Relaxed structures from a DFT study of Ga on Al's site near the interface of Al2O3 on Al0.25Ga0.75N(0001)

They can include metastable forms and reference structures, such as a clean host or a free molecule. Learned potentials proposed many of the starting structures, and made any amorphous part.

A periodic cell (Al70Ga57H4N75O79), relaxed in r2SCAN:
285
Lattice="11.4785 0 0 -0.4415 11.47 0 -0.3357 -0.4538 23.5157" pbc="T T T"
N 3.482 0.889 0.017
N 5.571 3.178 0.034
N 2.518 4.005 0.096
N 10.945 4.79 0.141
N 7.837 5.494 0.067
N 0.797 10.091 0.066
N 0.349 1.685 0.198
N 8.717 2.404 0.156
N 4.705 6.293 0.213
N 6.915 8.599 0.191
N 6.529 0.167 0.317
N 1.728 7.082 0.28
N 10.034 7.846 0.325
N 3.942 9.33 0.257
N 9.111 10.935 0.319
Al 5.166 1.458 0.728
Ga 2.176 2.186 0.718
Ga 7.338 3.721 0.696
Ga 10.469 3 0.769
Ga 4.309 4.462 0.761
Ga 1.224 5.254 0.813
Ga 9.561 6.005 0.82
Ga 6.533 6.768 0.787
Ga 2.56 10.626 0.764
Ga 10.952 11.341 0.809
Al 8.275 0.721 0.882
Al 3.478 7.577 0.852
Ga 0.348 8.353 0.855
Ga 8.662 9.103 0.897
Al 5.657 9.84 0.865
N 5.161 1.392 2.67
N 2.143 2.169 2.694
N 10.504 2.967 2.713
N 7.387 3.726 2.688
N 4.304 4.487 2.72
N 6.514 6.797 2.738
N 3.387 7.559 2.736
N 5.651 9.892 2.749
N 2.542 10.667 2.722
N 10.939 11.37 2.749
N 8.23 0.682 2.758
N 1.231 5.302 2.76
N 9.6 6.013 2.768
N 0.383 8.303 2.793
N 8.716 9.093 2.813
Al 6.492 0.183 3.343
Al 3.433 0.931 3.335
Ga 5.626 3.192 3.321
Ga 2.539 3.972 3.347
Ga 0.358 1.695 3.357
Ga 8.722 2.473 3.36
Ga 10.94 4.745 3.384
Ga 7.82 5.5 3.365
Ga 4.742 6.28 3.353
Al 1.673 7.043 3.378
Ga 10.058 7.807 3.386
Ga 6.943 8.58 3.408
Ga 3.86 9.363 3.352
Ga 0.799 10.113 3.397
Ga 9.153 10.892 3.396
N 6.513 0.175 5.24
N 3.396 0.891 5.249
N 0.303 1.716 5.312
N 8.772 2.472 5.314
N 5.636 3.209 5.275
N 2.535 3.971 5.296
N 10.917 4.701 5.341
N 7.8 5.539 5.316
N 4.787 6.309 5.308
N 1.656 7.031 5.272
N 10.024 7.834 5.335
N 3.832 9.382 5.3
N 0.816 10.121 5.339
N 9.161 10.835 5.346
N 6.98 8.558 5.357
Ga 8.274 0.676 5.933
Ga 5.167 1.425 5.901
Ga 2.09 2.184 5.947
Al 10.494 2.951 5.947
Ga 7.404 3.727 5.923
Ga 4.313 4.501 5.892
Ga 1.214 5.25 5.949
Ga 9.595 6.02 5.925
Al 6.52 6.803 5.913
Ga 3.421 7.575 5.918
Ga 0.339 8.321 5.937
Al 8.723 9.083 5.934
Ga 5.625 9.866 5.92
Al 2.542 10.626 5.923
Ga 11.38 -0.089 5.961
N 5.153 1.438 7.845
N 4.266 4.487 7.829
N 6.525 6.804 7.8
N 8.742 9.093 7.828
N 2.558 10.594 7.819
N -0.066 -0.064 7.914
N 8.278 0.703 7.89
N 2.051 2.217 7.919
N 10.488 2.895 7.854
N 7.428 3.691 7.875
N 1.244 5.218 7.92
N 9.607 6.004 7.868
N 3.426 7.615 7.868
N 0.341 8.306 7.882
N 5.578 9.873 7.866
Ga 4.75 6.29 8.418
Ga 6.952 8.615 8.449
Ga 6.492 0.194 8.514
Ga 3.394 0.907 8.507
Al 0.319 1.676 8.538
Al 8.742 2.445 8.473
Ga 5.617 3.221 8.451
Al 2.567 3.961 8.472
Ga 10.902 4.706 8.499
Ga 7.825 5.513 8.471
Ga 1.672 7.044 8.508
Ga 10.05 7.791 8.5
Al 3.849 9.371 8.471
Ga 0.801 10.084 8.538
Ga 9.186 10.88 8.505
N 4.759 6.269 10.337
N 8.772 2.467 10.359
N 5.59 3.253 10.383
N 2.648 3.972 10.373
N 7.795 5.525 10.421
N 10.054 7.758 10.445
N 6.926 8.696 10.386
N 3.849 9.406 10.364
N 6.452 0.215 10.471
N 3.365 0.86 10.462
N 0.285 1.662 10.473
N 10.874 4.68 10.47
N 1.688 7.016 10.482
N 0.838 10.024 10.502
N 9.206 10.878 10.45
Ga 7.384 3.7 10.937
Ga 1.235 5.183 10.885
Ga 2.089 2.199 11.025
Al 4.373 4.546 10.984
Ga 6.49 6.862 10.967
Ga 3.49 7.594 10.971
Ga 8.741 9.105 11.001
Al 5.581 9.921 10.995
Ga 8.27 0.682 11.069
Ga 5.092 1.508 11.092
Al 10.46 2.914 11.057
Ga 9.543 6 11.116
Al 2.54 10.582 11.115
Ga -0.064 -0.198 11.189
Ga 0.332 8.234 11.156
H 8.336 0.698 12.605
O 4.749 4.751 12.738
O 1.131 4.975 12.714
O 6.575 7.353 12.738
O 5.309 9.97 12.73
O 7.303 3.325 12.766
O 3.885 7.495 12.774
O 9.066 8.966 12.828
O 4.652 1.97 12.894
O 1.826 2.379 12.862
O 10.406 2.968 12.9
O 2.551 10.732 12.908
O 9.013 6.141 12.951
O -0.25 10.679 12.993
O 0.209 7.798 13.056
Al 8.138 7.665 13.54
Al 5.61 3.307 13.641
Al 8.739 2.816 13.742
Al 0.567 3.52 13.666
Al 5.292 8.363 13.691
Al 4.045 6.036 13.777
Al 0.864 6.328 13.811
Al 4.126 10.86 13.841
Al 10.578 9.165 13.967
Al 2.988 2.304 14.232
Al 1.15 11.054 14.19
O 8.69 1.267 14.646
O 2.455 6.151 14.619
O -0.207 5.139 14.727
Ga 9.345 5.665 14.742
O 6.966 8.584 14.747
O 5.584 0.415 14.865
O 4.149 3.594 14.857
O 5.08 6.819 14.944
O 4.256 9.386 14.858
O 3.135 0.631 14.999
O 9.629 7.612 14.997
O 0.477 0.698 15.104
O 6.653 2.911 15.108
O 8.967 3.909 15.074
O 0.719 9.528 15.109
O 9.465 10.21 15.133
O 1.474 3.034 15.175
Al 10.198 0.463 15.275
Al 7.055 1.115 15.469
O 7.489 5.865 15.613
Al 7.977 9.593 15.832
Al 6.493 7.276 16.017
Al 7.437 4.146 16.192
Al 4.537 0.787 16.362
Al 2.467 6.468 16.353
O 7.261 11.038 16.447
Al 0.705 1.975 16.495
Al -0.11 5.107 16.535
Al 4.096 9.126 16.55
Al 4.309 3.905 16.593
O 10.375 1.499 16.689
O 0.753 6.621 16.667
O 2.647 8.167 16.727
Al 0.958 8.902 16.751
O 9.77 5.789 16.913
Al 9.591 7.562 16.917
O 7.955 8.23 16.982
O 6.165 1.389 17.084
O 3.81 2.294 17.132
O 5.337 8.009 17.241
O 5.889 4.432 17.259
O 3.182 5.154 17.282
O 10.739 8.842 17.329
O 4 10.715 17.344
O 0.157 3.6 17.373
O 8.501 3.772 17.663
Al 9.519 2.391 17.903
Al 7.137 0.298 17.96
O 1.54 1.347 18.01
O 1.54 9.754 18.334
O 8.499 1.111 18.624
Al 9.049 5.306 18.603
Al 3.277 2.231 18.823
O 9.674 7.179 18.94
Al 5.065 7.608 18.948
Al 10.269 9.249 19.008
Al 1.544 -0.107 19.061
Al 5.868 4.553 19.077
O 5.912 10.727 19.139
Al 0.321 3.423 19.242
Al 2.91 5.261 19.249
O 8.685 10.071 19.245
Al 4.101 10.583 19.25
O -0.624 10.97 19.177
O 10.564 2.156 19.339
O 2.151 3.608 19.257
O 4.63 5.938 19.284
O 1.641 6.578 19.311
O 3.745 8.749 19.303
O 10.691 4.9 19.359
O 3.4 0.519 19.481
O 4.799 3.178 19.546
Al 1.941 8.384 19.529
Al 9.873 0.449 19.554
O 7.509 5.135 19.595
Al -0.217 6.615 19.727
Al 7.119 9.61 19.737
O 6.497 8.021 19.815
O 0.112 8.45 19.982
O 1.587 -0.363 21.012
O 6.72 2.006 21.218
O 0.521 3.547 21.176
O 3.018 5.083 21.177
O 3.984 10.539 21.216
O 9.328 0.575 21.28
O 3.392 2.207 21.428
Al 5.219 2.847 21.426
O 5.773 4.685 21.419
O 2.045 8.568 21.355
O 8.941 3.778 21.46
Al 7.574 5.053 21.531
O 10.777 6.257 21.457
O 7.234 9.69 21.508
Al 3.169 0.378 21.555
O 7.999 6.847 21.616
O 4.82 7.56 21.604
O 10.01 9.203 21.626
Al 0.475 9.515 21.639
Al 2.221 3.569 21.715
Al 8.33 2.055 21.784
Al 10.592 4.446 21.77
Al 6.615 8.004 21.766
Al 4.454 5.821 21.868
Al 3.665 8.922 21.907
Al 9.608 7.463 22.016
Al 8.751 10.422 22.013
H 0.001 1.209 22.692
H 6.219 -0.311 22.806
H 1.369 6.649 22.774

A periodic cell (Al70Ga57H4N75O79), relaxed in r2SCAN:
285
Lattice="11.4785 0 0 -0.4415 11.47 0 -0.3357 -0.4538 23.5157" pbc="T T T"
N 3.485 0.88 0.015
N 5.57 3.173 0.038
N 8.716 2.394 0.149
N 2.523 3.996 0.123
N 10.941 4.792 0.11
N 7.835 5.49 0.066
N 0.794 10.086 0.059
N 0.35 1.679 0.193
N 4.704 6.285 0.203
N 6.913 8.589 0.186
N 6.529 0.16 0.314
N 1.729 7.077 0.276
N 10.032 7.84 0.328
N 3.942 9.324 0.255
N 9.107 10.918 0.329
Al 5.167 1.453 0.725
Ga 2.175 2.174 0.72
Ga 10.469 3.003 0.745
Ga 7.342 3.715 0.685
Ga 4.315 4.46 0.766
Ga 1.212 5.251 0.801
Ga 9.563 5.996 0.807
Ga 6.532 6.759 0.779
Al 3.48 7.569 0.844
Ga 0.348 8.348 0.849
Ga 2.558 10.618 0.757
Ga 10.95 11.335 0.801
Al 8.277 0.716 0.878
Ga 8.659 9.089 0.899
Al 5.659 9.833 0.859
N 5.164 1.39 2.67
N 2.146 2.166 2.696
N 10.508 2.967 2.7
N 7.39 3.724 2.684
N 4.308 4.487 2.725
N 6.515 6.796 2.734
N 3.39 7.557 2.731
N 5.653 9.891 2.745
N 2.545 10.666 2.719
N 10.942 11.37 2.745
N 8.232 0.681 2.756
N 1.232 5.302 2.755
N 9.604 6.011 2.762
N 0.387 8.304 2.791
N 8.717 9.089 2.815
Al 6.495 0.183 3.337
Al 3.436 0.93 3.333
Ga 0.359 1.696 3.348
Ga 8.728 2.473 3.348
Ga 5.631 3.191 3.316
Ga 2.541 3.973 3.338
Ga 4.745 6.281 3.348
Ga 3.862 9.362 3.344
Ga 10.943 4.744 3.375
Ga 7.824 5.5 3.354
Al 1.676 7.043 3.371
Ga 10.062 7.805 3.377
Ga 6.944 8.578 3.401
Ga 0.801 10.114 3.391
Ga 9.157 10.891 3.387
N 6.517 0.179 5.238
N 3.402 0.896 5.25
N 0.31 1.722 5.307
N 8.781 2.476 5.308
N 5.641 3.213 5.275
N 2.541 3.975 5.292
N 10.925 4.705 5.336
N 7.807 5.544 5.308
N 4.791 6.314 5.306
N 1.662 7.035 5.269
N 10.031 7.839 5.329
N 3.835 9.387 5.296
N 0.823 10.127 5.338
N 9.169 10.84 5.341
N 6.985 8.562 5.352
Ga 8.281 0.681 5.92
Ga 5.172 1.429 5.899
Ga 2.095 2.191 5.94
Al 10.502 2.957 5.941
Ga 7.412 3.731 5.909
Ga 4.317 4.506 5.885
Ga 1.221 5.254 5.943
Ga 9.603 6.025 5.912
Al 6.526 6.807 5.902
Ga 3.426 7.581 5.91
Ga 0.345 8.328 5.928
Al 8.731 9.088 5.922
Ga 5.629 9.869 5.91
Al 2.548 10.632 5.921
Ga 11.387 -0.081 5.955
N 4.273 4.496 7.827
N 6.532 6.811 7.789
N 8.753 9.104 7.818
N 2.568 10.609 7.822
N -0.056 -0.048 7.914
N 8.285 0.71 7.881
N 5.16 1.447 7.851
N 2.059 2.229 7.919
N 10.5 2.905 7.852
N 7.439 3.699 7.862
N 1.255 5.227 7.919
N 9.619 6.014 7.856
N 3.434 7.626 7.864
N 0.351 8.319 7.876
N 5.585 9.879 7.859
Ga 5.63 3.237 8.437
Ga 4.759 6.3 8.409
Ga 6.963 8.621 8.433
Ga 6.503 0.195 8.499
Ga 3.396 0.924 8.509
Al 0.332 1.691 8.539
Al 8.75 2.453 8.458
Al 2.576 3.97 8.473
Ga 10.911 4.719 8.492
Ga 7.837 5.524 8.451
Ga 1.68 7.056 8.498
Ga 10.06 7.801 8.488
Al 3.857 9.381 8.467
Ga 0.809 10.098 8.531
Ga 9.196 10.89 8.492
N 8.781 2.477 10.343
N 4.771 6.281 10.329
N 5.609 3.273 10.376
N 2.66 3.981 10.383
N 7.809 5.538 10.397
N 10.068 7.774 10.433
N 6.943 8.702 10.368
N 3.858 9.418 10.365
N 9.218 10.895 10.439
N 6.465 0.209 10.464
N 3.369 0.894 10.482
N 0.306 1.688 10.491
N 10.884 4.699 10.465
N 1.696 7.035 10.472
N 0.852 10.051 10.498
Ga 7.409 3.721 10.918
Ga 1.243 5.204 10.878
Ga 6.507 6.869 10.95
Ga 5.126 1.517 11.03
Al 10.463 2.937 11.045
Al 4.388 4.564 10.983
Ga 3.497 7.6 10.968
Ga 8.753 9.118 10.984
Al 5.599 9.91 10.988
Ga 8.284 0.694 11.055
Ga 2.086 2.235 11.068
Ga 9.548 6.019 11.114
Ga 0.344 8.262 11.137
Al 2.555 10.602 11.111
Ga -0.057 -0.177 11.184
H 8.325 0.727 12.59
O 4.75 4.763 12.746
O 1.188 4.997 12.706
O 6.595 7.354 12.716
O 5.34 9.904 12.729
O 7.347 3.378 12.759
O 3.87 7.475 12.773
O 9.075 8.995 12.809
O 4.738 2.024 12.853
O 10.408 2.984 12.873
O 8.988 6.16 12.925
O 2.594 10.784 12.907
O 1.871 2.432 12.99
O 0.238 7.877 13.04
O -0.237 10.734 12.989
Al 8.158 7.685 13.527
Al 5.696 3.386 13.632
Al 8.763 2.811 13.743
Al 0.518 3.585 13.682
Al 5.318 8.288 13.694
Al 3.995 6.028 13.797
Al 0.858 6.379 13.771
Al 4.169 10.73 13.83
Al 10.585 9.199 13.948
Al 3.318 2.172 13.988
Al 1.146 11.16 14.19
O 8.686 1.248 14.624
O -0.318 5.309 14.578
Ga 9.304 5.675 14.739
O 2.416 6.17 14.652
O 5.543 0.387 14.821
O 4.143 3.547 14.843
O 6.975 8.552 14.753
O 5.104 6.778 14.91
O 4.242 9.3 14.864
O 3.097 0.694 14.996
O 9.613 7.634 14.979
O 0.442 0.797 15.068
O 6.678 2.887 15.09
O 9.028 3.871 15.093
O 0.755 9.648 15.121
O 9.483 10.19 15.125
Al 10.173 0.439 15.268
Al 7.043 1.065 15.442
O 0.878 3.344 15.416
O 7.472 5.799 15.573
Al 8.015 9.531 15.851
Al 6.507 7.227 16.014
Al 7.478 4.094 16.217
Al -0.116 4.737 16.342
Al 4.51 0.75 16.358
Al 2.357 6.353 16.419
O 7.264 10.991 16.42
Al 0.558 1.924 16.561
Al 4.336 3.858 16.591
Al 4.03 9.028 16.556
O 2.517 8.1 16.734
O 10.311 1.279 16.787
Al 0.989 9.11 16.775
O 9.76 5.681 16.87
O 0.735 6.156 16.856
Al 9.657 7.46 16.907
O 6.149 1.328 17.044
O 7.991 8.148 16.978
O 3.807 2.261 17.134
O 5.309 7.942 17.223
O 5.913 4.386 17.251
O 3.258 5.114 17.293
O 10.808 8.771 17.303
O 3.948 10.657 17.299
O -0.208 3.408 17.561
O 8.479 3.688 17.695
Al 7.159 0.279 17.941
O 1.508 1.317 18.002
Al 9.609 2.376 17.962
O 1.569 9.802 18.364
Al 9.069 5.24 18.574
O 8.483 1.098 18.657
Al 3.258 2.225 18.816
O 9.723 7.135 18.891
Al 5.062 7.573 18.944
Al 10.262 9.185 18.983
Al 1.511 -0.094 19.105
Al 5.877 4.533 19.068
O 5.892 10.699 19.095
O 2.097 3.587 19.213
Al 2.914 5.217 19.245
O 8.669 10.011 19.206
Al 4.077 10.564 19.218
O -0.641 10.906 19.183
Al 0.271 3.357 19.344
O 4.638 5.911 19.308
O 3.739 8.723 19.265
O 1.675 6.557 19.355
O 3.393 0.519 19.476
O 10.555 2.051 19.489
O 4.775 3.177 19.54
O 10.633 4.839 19.516
Al 1.942 8.362 19.527
Al 9.841 0.378 19.566
O 7.515 5.123 19.582
Al -0.187 6.574 19.706
Al 7.098 9.594 19.725
O 6.49 7.999 19.806
O 0.121 8.43 19.963
O 1.574 -0.352 21.021
O 6.7 1.98 21.22
O 0.536 3.515 21.224
O 3.027 5.035 21.176
O 3.977 10.523 21.195
O 9.282 0.517 21.292
O 2.045 8.578 21.349
O 3.389 2.195 21.434
Al 5.212 2.839 21.42
O 5.779 4.667 21.42
Al 3.173 0.369 21.549
O 8.92 3.758 21.471
Al 7.577 5.039 21.516
O 10.815 6.286 21.47
O 7.22 9.668 21.497
O 8.008 6.834 21.608
O 4.814 7.549 21.598
O 10.006 9.188 21.618
Al 0.465 9.507 21.625
Al 10.58 4.46 21.706
Al 8.321 2.028 21.766
Al 2.227 3.549 21.756
Al 6.614 7.983 21.756
Al 4.455 5.804 21.85
Al 3.665 8.915 21.906
Al 9.617 7.453 22.016
Al 8.733 10.386 22.026
H 0.009 1.203 22.687
H 6.221 -0.312 22.803
H 1.357 6.646 22.771

A periodic cell (Al70Ga57H4N75O79), relaxed in HSE06:
285
Lattice="11.4785 0 0 -0.4415 11.47 0 -0.3357 -0.4538 23.5157" pbc="T T T"
N 3.485 0.883 0.02
N 5.569 3.178 0.048
N 2.523 3.998 0.124
N 10.944 4.794 0.119
N 7.835 5.493 0.075
N 0.795 10.089 0.067
N 0.351 1.682 0.205
N 8.718 2.397 0.159
N 4.704 6.289 0.21
N 6.914 8.593 0.193
N 6.529 0.163 0.323
N 1.729 7.081 0.286
N 10.033 7.844 0.333
N 3.942 9.328 0.259
N 9.108 10.921 0.332
Al 5.166 1.457 0.731
Ga 2.178 2.178 0.726
Ga 7.341 3.717 0.69
Ga 10.471 3.006 0.753
Ga 4.313 4.463 0.77
Ga 1.215 5.254 0.806
Ga 9.565 5.999 0.81
Ga 6.531 6.763 0.784
Ga 2.56 10.623 0.761
Ga 10.95 11.339 0.808
Al 8.277 0.718 0.884
Al 3.481 7.574 0.851
Ga 0.349 8.352 0.855
Ga 8.659 9.093 0.902
Al 5.658 9.836 0.865
N 5.163 1.395 2.675
N 2.147 2.171 2.702
N 10.509 2.971 2.707
N 7.39 3.727 2.69
N 4.308 4.492 2.73
N 6.515 6.8 2.739
N 3.392 7.562 2.737
N 2.544 10.67 2.723
N 8.234 0.684 2.762
N 1.233 5.304 2.76
N 9.605 6.014 2.766
N 0.386 8.309 2.796
N 8.717 9.092 2.819
N 5.653 9.893 2.751
N 10.942 11.373 2.752
Al 6.495 0.185 3.339
Al 3.436 0.933 3.337
Ga 5.631 3.195 3.319
Ga 2.542 3.977 3.344
Ga 3.861 9.368 3.347
Ga 0.359 1.7 3.353
Ga 8.728 2.477 3.352
Ga 10.943 4.748 3.379
Ga 7.824 5.504 3.356
Ga 4.745 6.285 3.352
Al 1.675 7.046 3.374
Ga 10.062 7.808 3.381
Ga 6.946 8.581 3.405
Ga 0.803 10.118 3.396
Ga 9.157 10.892 3.392
N 6.518 0.183 5.24
N 3.401 0.901 5.255
N 0.31 1.726 5.311
N 8.78 2.48 5.311
N 5.64 3.217 5.278
N 2.541 3.979 5.297
N 10.924 4.71 5.339
N 7.807 5.547 5.311
N 4.79 6.318 5.309
N 1.662 7.039 5.273
N 10.032 7.842 5.332
N 3.836 9.391 5.299
N 0.822 10.132 5.342
N 9.17 10.844 5.345
N 6.984 8.567 5.355
Ga 8.282 0.685 5.922
Ga 5.172 1.433 5.9
Ga 2.094 2.196 5.943
Al 10.502 2.961 5.942
Ga 7.411 3.736 5.911
Ga 4.317 4.509 5.888
Ga 1.221 5.257 5.945
Ga 9.602 6.03 5.916
Al 6.526 6.81 5.905
Ga 3.427 7.586 5.912
Ga 0.346 8.332 5.93
Al 8.731 9.091 5.925
Ga 5.629 9.873 5.911
Al 2.548 10.636 5.923
Ga 11.387 -0.076 5.959
N 4.272 4.501 7.83
N 6.532 6.815 7.792
N 8.753 9.109 7.821
N 2.568 10.614 7.824
N -0.055 -0.043 7.917
N 8.284 0.714 7.882
N 5.16 1.452 7.852
N 2.059 2.233 7.921
N 10.5 2.91 7.853
N 7.436 3.705 7.863
N 1.254 5.232 7.922
N 9.619 6.019 7.858
N 3.434 7.629 7.866
N 0.352 8.324 7.878
N 5.586 9.884 7.859
Ga 5.628 3.241 8.438
Ga 4.759 6.304 8.41
Ga 6.962 8.626 8.431
Ga 6.501 0.199 8.5
Ga 3.396 0.928 8.509
Al 0.332 1.697 8.541
Al 8.75 2.459 8.454
Al 2.575 3.975 8.475
Ga 10.911 4.723 8.492
Ga 7.837 5.528 8.452
Ga 1.681 7.06 8.499
Ga 10.061 7.806 8.487
Al 3.858 9.386 8.465
Ga 0.811 10.102 8.532
Ga 9.196 10.897 8.493
N 8.78 2.488 10.337
N 4.772 6.285 10.332
N 5.608 3.277 10.376
N 2.658 3.986 10.385
N 7.807 5.544 10.397
N 10.068 7.779 10.432
N 6.943 8.709 10.366
N 3.858 9.422 10.363
N 9.22 10.901 10.44
N 6.466 0.215 10.464
N 3.369 0.9 10.48
N 0.306 1.692 10.494
N 10.882 4.707 10.464
N 1.697 7.038 10.473
N 0.853 10.053 10.498
Ga 7.407 3.727 10.918
Ga 1.241 5.208 10.88
Ga 8.287 0.705 11.045
Ga 5.125 1.521 11.027
Al 10.461 2.945 11.042
Al 4.388 4.567 10.985
Ga 6.508 6.877 10.95
Ga 3.499 7.605 10.965
Ga 8.754 9.123 10.983
Al 5.597 9.916 10.986
Ga 2.086 2.24 11.069
Ga 9.545 6.026 11.112
Ga 0.344 8.264 11.138
Al 2.556 10.608 11.108
Ga -0.054 -0.174 11.183
H 8.337 0.762 12.585
O 1.176 4.999 12.707
O 6.6 7.371 12.713
O 5.332 9.914 12.727
O 4.741 2.022 12.849
O 7.341 3.38 12.756
O 4.743 4.761 12.752
O 3.879 7.483 12.767
O 9.082 9 12.808
O 10.404 2.989 12.87
O 8.987 6.172 12.925
O 2.593 10.788 12.904
O 1.878 2.439 12.992
O 0.242 7.876 13.041
O -0.23 10.736 12.99
Al 8.162 7.696 13.527
Al 5.694 3.38 13.634
Al 8.754 2.813 13.743
Al 0.513 3.586 13.681
Al 5.322 8.299 13.691
Al 4.004 6.043 13.791
Al 0.859 6.378 13.774
Al 4.162 10.737 13.833
Al 10.59 9.203 13.946
Al 3.325 2.163 13.986
Al 1.146 11.154 14.194
O 8.693 1.249 14.623
O -0.32 5.316 14.58
O 2.425 6.17 14.645
Ga 9.302 5.682 14.736
O 5.548 0.39 14.821
O 6.982 8.558 14.752
O 4.154 3.524 14.852
O 5.111 6.792 14.904
O 4.247 9.307 14.865
O 3.109 0.682 14.989
O 9.605 7.638 14.982
O 0.45 0.792 15.079
O 6.69 2.887 15.087
O 9.023 3.882 15.085
O 0.753 9.644 15.124
O 9.492 10.195 15.121
Al 10.178 0.443 15.27
Al 7.05 1.063 15.439
O 0.855 3.342 15.415
O 7.473 5.806 15.587
Al 8.028 9.529 15.844
Al 6.512 7.237 16.01
Al 7.484 4.098 16.217
Al -0.118 4.738 16.341
Al 4.521 0.745 16.358
Al 2.364 6.346 16.415
O 7.277 10.99 16.413
Al 0.556 1.927 16.567
Al 4.343 3.845 16.598
Al 4.033 9.025 16.554
O 2.52 8.096 16.728
O 10.315 1.286 16.785
O 0.743 6.151 16.845
Al 0.989 9.098 16.774
O 9.764 5.682 16.873
Al 9.653 7.458 16.912
O 6.159 1.318 17.039
O 7.993 8.155 16.977
O 3.815 2.249 17.143
O 5.31 7.941 17.224
O 5.918 4.373 17.257
O 3.264 5.106 17.291
O 10.808 8.766 17.308
O 3.953 10.653 17.301
O -0.202 3.411 17.567
O 8.487 3.69 17.694
Al 7.17 0.269 17.933
O 1.507 1.321 18.013
Al 9.614 2.377 17.963
O 1.563 9.796 18.364
Al 9.074 5.236 18.578
O 8.491 1.091 18.651
Al 3.257 2.224 18.822
O 9.724 7.129 18.891
Al 5.061 7.577 18.946
Al 10.269 9.189 18.986
Al 1.514 -0.097 19.107
Al 5.878 4.534 19.07
O 5.898 10.697 19.093
O 2.1 3.587 19.224
Al 2.918 5.216 19.248
O 8.675 10.009 19.223
Al 4.079 10.562 19.217
O -0.64 10.909 19.189
Al 0.272 3.357 19.348
O 4.64 5.914 19.305
O 3.736 8.724 19.267
O 1.673 6.558 19.357
O 3.393 0.515 19.478
O 10.553 2.054 19.491
O 4.774 3.183 19.547
O 10.635 4.839 19.522
Al 1.939 8.362 19.532
Al 9.842 0.38 19.571
O 7.517 5.116 19.587
Al -0.191 6.573 19.711
Al 7.101 9.597 19.734
O 6.482 8.008 19.816
O 0.119 8.428 19.97
O 1.577 -0.355 21.023
O 6.702 1.999 21.233
O 0.538 3.521 21.227
O 3.033 5.036 21.179
O 3.976 10.523 21.195
O 9.277 0.521 21.296
O 3.392 2.194 21.436
Al 5.211 2.848 21.427
O 5.779 4.674 21.427
O 2.044 8.579 21.352
O 8.922 3.762 21.484
Al 7.577 5.039 21.523
O 10.807 6.286 21.472
O 7.223 9.668 21.504
Al 3.174 0.367 21.55
O 8.005 6.837 21.615
O 4.812 7.551 21.606
O 10.01 9.191 21.629
Al 0.467 9.51 21.631
Al 10.581 4.462 21.713
Al 8.32 2.033 21.778
Al 2.231 3.55 21.755
Al 6.612 7.985 21.763
Al 4.456 5.807 21.858
Al 3.663 8.917 21.908
Al 9.615 7.455 22.022
Al 8.735 10.388 22.029
H 0.009 1.207 22.701
H 6.221 -0.311 22.815
H 1.363 6.652 22.783
